Calculations on Mg3H4O (P3m1) with r2SCAN+rVV10 yield a B_0 of 35 GPa.

With HSE06, on the structure from r2SCAN, of the electrons alone, at long wavelengths, we obtain for orthorhombic lanthanum indate (Pnma) a HSE06-calculated refractive-index anisotropy Δn of 0.032 and a n (HSE06) of 2.054.

Calculations on InSiPS (P63mc) with r2SCAN+rVV10 yield an interlayer slip barrier per unit area of 1.67 meV/Å² and a barrier height for layer gliding (at the higher-barrier gap where there are two) of 1.67 meV/Å².

With r²SCAN, we obtain for AgB3O5 (Pna21) a formation energy from the elements of -2.2 eV per atom.

With r2SCAN+D4, we obtain for CdSb2Se2S2 (R-3m) a B_0 of 38 GPa.

With r²SCAN, we obtain for the tungsten molybdenum silicide WMoSi (P-62m) a total magnetic moment per atom of 0.0 μB/atom.

With r²SCAN, we obtain for a (100) slab of intermetallic K2Ag (I4/mcm) a surface energy γ of 0.1 J/m2.

With r²SCAN, we obtain for intermetallic Cu5Zn3Al3 (P3m1) a shear modulus G of 55 GPa and a Young's modulus E of 145 GPa.

Calculations on the (11-20) surface of ZnBe4Se5 (R3m) with r²SCAN yield a surface energy γ of 0.5 J/m2.

Calculations on TiNb2AlB8 (P6/mmm) with r²SCAN yield a total magnetic moment per atom of 0.0 μB/atom.

With HSE06, we obtain for MgGa2SiN4 (I-42m) a V/N of 11 Å³ per atom.

Calculations on Be3TeSe2 (Imm2) (temperature: 300) with r2SCAN+rVV10 yield a lattice thermal conductivity κ_L in the c direction at 300 K from the phonon BTE with the r2SCAN functional of 44.16 W m⁻¹ K⁻¹.

With r2SCAN+rVV10, we obtain for a (11-21) slab of lithium gallium tin phosphide LiGa3SnP4 (P63mc) (remark: may be polar) a surface energy γ of 1.1 J/m2.

Calculations on a (116) slab of beryllium palladium selenide Be2PdSe3 (P42/mmc) with r²SCAN yield a surface energy γ of 0.6 J/m2.

Calculations on intermetallic ErHg2Cd (Fm-3m) with phonons alone in r2SCAN, at 300 K yield an electron λ_mfp (300 K, r2SCAN) of 11.4 nm.

With TASK, we obtain for mercury titanate (HgTiO3) (R-3) a calculated energy difference ΔE_g between the smallest direct and fundamental band gaps in TASK of 0.04 eV.